Simulation summary

substrate-free (100) film of beta-Ga$_2$O$_3$ (C2/m) made up of 6 cationic layers, Miller indices referred to a 12.2 × 3.0 × 5.8 Å cell, 2×1 surface cell, 2 H$_2$O adsorbed per 35 Å² cell on each surface / r2SCAN+rVV10 (remark: not checked against measurements; sensitive to the arrangement of H) / deviation of the cation interplanar spacing d_1,2 from its bulk value (planes indexed from the higher-vacuum-level surface) 0.1 % / deviation of the cation interplanar spacing d_2,3 from its bulk value (planes indexed from the higher-vacuum-level surface) 0.0 % / deviation of the cation interplanar spacing d_3,4 from its bulk value (planes indexed from the higher-vacuum-level surface) -0.1 % / deviation of the cation interplanar spacing d_4,5 from its bulk value (planes indexed from the higher-vacuum-level surface) -0.6 % / deviation of the cation interplanar spacing d_5,6 from its bulk value (planes indexed from the higher-vacuum-level surface) -0.1 %
tin-oxo resist model compound Sn(CH$_3$)(OH)$_2$-OSn(OH)$_2$CH$_3$ undergoing Sn–O cleavage by NH$_3$ in aqueous medium, 3 additional explicit H₂O, etchant at 1 mol L⁻¹, path starting with binding of the new group at the metal center / r2SCAN-D4/SMD//B3LYP-D4 (remark: this method missed its lab check; the metal has fewer neighbors than in many solids, so may react far more easily than its film; the metal may hold too few waters; ωB97M-V's barriers on metals are below measured ones; forms with a further bridge, which can be much lower, were left out) / Gibbs energy of activation at 25 °C taken as the largest increase from the reactants or any preceding minimum 23.6 kJ mol⁻¹ / log₁₀(k$_{TST}$/s⁻¹) per bond (25 °C, [etchant] = 1 M) 8.7
SnAuNa in Pnma, no. 62, structure optimized with r2SCAN, axes chosen so that c > a > b / LAK / specific Sharvin conductance, (111) plane 0.312 ×10¹⁵ S/m²
the gas-phase ion-pair formation e⁻ + Hf(NMe2)(OH) → Hf(OH)⁺ + NMe2⁻ + e⁻ / B2GP-PLYP-D3(BJ)//ωB97X-D3(BJ) (remark: not checked against measurements) / thermodynamic threshold energy at 0 K 10.01 eV
otherwise H-capped (000$\bar{1}$) surface of the 4H polytype of SiC, reaction H(g) + CH3* → CH4(g) (abstraction by a radical) at a surface C atom, a neighbouring C is H-terminated, 0.98 nm² supercell / r2SCAN+rVV10 (remark: its k-points omit Γ, so the gap may be too wide) / highest occupied level of the slab relative to the vacuum level before the reaction -4.23 eV / E$_{LUMO}$ of the slab vs. vacuum (before the step) -1.01 eV / slab HOMO energy vs. vacuum after reaction (any gas-phase product removed) -4.28 eV
Sc-doped wurtzite GaN with Sc on 41.7% of cation sites, fully relaxed, one Ga$_{28}$Sc$_{20}$N$_{48}$ SQS, uniform switching through the layered hexagonal (P6_3/mmc) structure / GGA-PBEsol / spontaneous polarisation along c, taken as half the switched charge 111.7 μC/cm2
gaseous AlMe(hfac), name: (hexafluoroacetylacetonato)(methyl)aluminium / binary-encounter-Bethe (BEB) theory on Hartree-Fock orbitals with an ωB97M-V threshold (remark: not checked against measurements) / electron-impact total ionization cross section (TICS) at 50 eV 16.4 Å² / electron-impact total ionization cross section (TICS) at 70 eV 19.1 Å² / electron-impact total ionization cross section (TICS) at 100 eV 20.0 Å² / electron-impact total ionization cross section (TICS) at 200 eV 17.8 Å² / electron-impact total ionization cross section (TICS) at 500 eV 11.4 Å² / electron-impact total ionization cross section (TICS) at 1000 eV 7.19 Å²
surface reaction CH$_3$CH$_2$CH* → CH$_3$CH$_2$C* + H* on the Si-terminated IrSi(011) surface (axes b < a < c) / rev-vdW-DF2 (remark: not checked against measurements) / ΔE$_r$ (each adsorbed species calculated separately) 0.54 eV
fluorinated monoclinic HfO2(-111), with 18.3 F per nm², C atom (bonded to 3 H and C; one of 2 alike) of intact adsorbed iPrOH, coverage 0.76 per nm² / PBEsol ΔSCF on r2SCAN+rVV10 geometries (remark: not checked against measurements; the surface is metastable, as it has a lower form; a bond of the surface opens) / core-level C 1s binding-energy shift (relative to C bonded to 3 H and C in gaseous iPrOH) 0.23 eV
polar orthorhombic (Pca21) HfO2 with Sc on 12.5% of the cation sites and Ta on 12.5% of the cation sites, stress-free, one quasi-random Hf24Sc4Ta4O64 cell, uniform polarization reversal with the polar and spacer layers swapping roles / GGA-PBEsol (remark: not checked against measurements) / switching barrier E$_b$ 73.4 meV per formula unit / energy difference between the reversed and initial states at fixed dopant positions 2.1 meV per formula unit / spontaneous polarisation along c, taken as half the switched charge 55.0 μC/cm2
CH$_2$CHCHCH(ads) on Ru(0001) / RPBE//rev-vdW-DF2 (remark: the same calculation in rev-vdW-DF2 missed its lab check) / formation energy with CH$_4$(g) and H$_2$(g) as reference states 4.25 eV
a-InZnO (In:Zn = 1:1), O atom (bonded to 3 In and 1 Zn; 2.66 Å from the defect) at interstitial H (charge -1; as a hydroxyl; nearest metals Zn at 2.2 Å, Zn at 2.4 Å, In at 2.6 Å, In at 2.6 Å and In at 2.7 Å) / r²SCAN (remark: not checked against measurements; a learned potential made the glass; metals trap two of the electrons, and in HSE06 such forms are almost never as stable as charge +1; includes a lasting rearrangement of the glass; without the cell's charged background, about 0.2 eV higher per unit of positive charge; with the core hole its sign may differ) / initial-state O 1s core-level binding energy shift relative to the O average in the defect-free film 0.51 eV / O 1s binding energy shift in the initial-state approximation, relative to the same atom without the defect -0.02 eV
α-quartz silicon(IV) oxide, substitutional Hf impurity at the Si site adjacent to F in an interstitial position, charge -1, atom: F with 1 Hf at 2.00 Å and 3 O at 2.48 to 2.56 Å, part of the defect / r2SCAN ΔSCF (remark: such values missed their lab check, which had only other elements) / ΔE$_B$(F 1s) relative to F_O (q = +1) -7.66 eV / F 1s initial-state CLS vs. F_O (q = +1) -7.02 eV / F 1s XPS shift due to final-state effects (referenced to fluorine substituting for oxygen in the +1 charge state) -0.64 eV
polar dissociation of an isolated AlH$_2$(CF$_3$) molecule to AlH$_2$⁺ and CF$_3$⁻ by electron impact / r2SCAN-D4//ωB97X-D3(BJ) (remark: not checked against measurements) / thermodynamic threshold energy at 0 K 8.87 eV
MoOCl(a) → MoCl(a) + O(a) on the Mo(321) facet / RPBE//rev-vdW-DF2 (remark: this method puts whole depositions too far uphill) / ΔE$_r$ (each adsorbed species calculated separately) -0.18 eV
a-GaZnO (Ga:Zn = 1:2), Zn atom (bonded to 4 O; 3.54 Å from the defect) at interstitial H (charge -1; as H on metal; nearest metals Zn at 1.6 Å, Zn at 1.6 Å, Zn at 2.6 Å, Zn at 2.8 Å and Zn at 3.5 Å) / HSE06 on r2SCAN geometries (remark: such values missed their lab check; a learned potential made the glass; usually not the lowest form at this charge; includes a lasting rearrangement of the glass) / ⁶⁷Zn quadrupole coupling C_Q (eQV_zz/h) -18.4 MHz